Computed values

## K2Cu2HgCl6 (#12)
r²SCAN+rVV10 results
effective electron mass in the b direction: 0.35 mₑ
me* (⊥ ab): 0.47 mₑ
electron effective mass me* along the a direction: 1.3 mₑ

## CuRh2O6 (Pmn21)
r2SCAN results
electron m* (∥ c): 2.1 mₑ
effective electron mass in the b direction: 2.1 mₑ
electron effective mass me* along the a direction: 2.1 mₑ

## CdZn4O5 (I-4m2)
r2SCAN results
electron effective mass in the ab plane: 0.16 mₑ
electron m* (∥ c): 0.16 mₑ

## CuZnPtO4 (#74)
r2SCAN results
electron effective mass me* along the a direction: 1.5 mₑ
electron m* (∥ c): 1.7 mₑ
effective electron mass in the b direction: 4.1 mₑ

## Ba3CaBi2O9 (P-3m1)
r2SCAN results
electron effective mass in the ab plane: 0.24 mₑ
electron m* (∥ c): 0.29 mₑ

## KCuPdF6 (#3)
r2SCAN results
electron effective mass me* along the a direction: 11 mₑ

## BiAuS2 (#166)
r²SCAN+rVV10 results
electron effective mass in the ab plane: 0.20 mₑ
electron m* (∥ c): 1.6 mₑ

## Rb2Th(BO3)2 (#166)
r2SCAN results
electron effective mass in the ab plane: 0.53 mₑ
electron m* (∥ c): 0.45 mₑ

## KSbS2 (#15)
r²SCAN+rVV10 results
effective mass of electrons at an angle of 5° to the crystallographic a axis: 0.41 mₑ
effective electron mass in the b direction: 0.44 mₑ
electron effective mass at 5° from the normal to the ab plane: 4.8 mₑ

## TiP2O6F2 (P-3)
r²SCAN+rVV10 results
electron effective mass in the ab plane: 2.8 mₑ

## Ra2CdB6O12 (#148)
r2SCAN results
electron effective mass in the ab plane: 0.56 mₑ
electron m* (∥ c): 0.40 mₑ

## RbCdScSe3 (#11)
r²SCAN+rVV10 results
effective electron mass in the b direction: 0.42 mₑ
effective mass of electrons at an angle of 3° to the crystallographic a axis: 1.5 mₑ
electron effective mass at 3° from the normal to the ab plane: 16 mₑ

## gallium(III) selenide (Ga2Se3) (#109)
r²SCAN+rVV10 results
electron effective mass in the ab plane: 0.44 mₑ
electron m* (∥ c): 0.49 mₑ

## NiN2Se2 (#12)
r²SCAN+rVV10 results
electron effective mass me* along the a direction: 0.53 mₑ
effective electron mass in the b direction: 0.55 mₑ
me* (⊥ ab): 8.8 mₑ

## CaGa2VO6 (#15)
r²SCAN+U results
electron m* (∥ c): 4.6 mₑ

## Li2PbTiCl8 (#2)
r²SCAN+rVV10 results
electron m* (∥ c): 0.75 mₑ